- Ru(0001) with a quarter monolayer of atomic oxygen adsorbed at hcp hollows in a (2×2) arrangement, surface Ru atom (bonded to O and 9 Ru, and to C of the adsorbate; 1.1 Å below the adsorbate-free surface's top heavy atom) beside the adsorbed product of the step RuCp2 → C10H9Ru* + H* (RuCp2 dissociates at a C-H bond of a ring), coverage 0.99 per nm²: RPBE ΔSCF on r²SCAN+rVV10 geometries (remark: its lab check passed, but had no case like this; the product may have lower forms) Fermi-referenced Ru 3d5/2 XPS binding energy calibrated to a single measured peak 280.15 eV, Ru 3d5/2 binding energy shift relative to the substrate peak 0.16 eV
- clean RuAl(110) surface, surface Ru atom (bonded to 2 H, 6 Al and 4 Ru; 0.1 Å above the adsorbate-free surface's top heavy atom) beside intact adsorbed H2, coverage 1.00 per nm²: PBEsol ΔSCF on r²SCAN+rVV10 geometries (remark: its lab check passed, but had no case like this; partly dissociated, with a bond stretched by over 18%; its calibration, in a metal, may not carry over) Fermi-referenced Ru 3d5/2 XPS binding energy calibrated to a single measured peak 279.00 eV
- bare Rh(111) surface, Ru atom (bonded to 4 O, and to Rh of the surface) of intact adsorbed RuO4, coverage 1.01 per nm²: RPBE ΔSCF on r²SCAN+rVV10 geometries (remark: its lab check passed, but had no case like this; partly dissociated, with a bond stretched by over 18%; its calibration, in a metal, may not carry over; at best metastable, as a reacted form is lower; less sure for a transition metal in a compound) Fermi-referenced Ru 3d5/2 XPS binding energy calibrated to a single measured peak 281.59 eV
- fluorinated monoclinic HfO2(-111), with 18.3 F per nm², Ru atom (bonded to 4 O) of intact adsorbed RuO4, coverage 0.76 per nm²: r²SCAN ΔSCF on r²SCAN+rVV10 geometries (remark: its lab check passed, but had no case like this; the surface is metastable, as it has a lower form; its calibration, in a metal, may not carry over; a bond of the surface opens; less sure, as electrons probably drifted into a level that the hole pulls down; functionals disagree widely; less sure for a transition metal in a compound) binding energy Eb of the ruthenium 3d5/2 level with respect to the vacuum level of the surface without adsorbates (calibrated to one measured line) 295.33 eV